[PBEsol] In4AlP3Sb2 (R3m), (010) surface, 4.3 Å film: valence band maximum below the vacuum level = 5.24 eV
[PBE] orthorhombic MnCoSi (Pnma), (100) surface, 8.6 Å film: density of electronic states g(E) within roughly 0.2 eV on either side of the Fermi level = 0.579 states/eV per atom, spin polarization near the Fermi level = -2.02 %, largest on-site spin moment = 3.361 μB
[PET-OMat-S (machine-learned potential)] S1 Se1 Zn2 (P3m1, #156), (11-20) face, 7.9 Å thin film: surface formation energy = 0.28 J m⁻²
[PBEsol] ZrTiSi2 (Pmn21), (100) surface, 5.6 Å film (remark: doubtful: it includes the strain energy of another functional's geometry): surface formation energy = 2.06 J m⁻²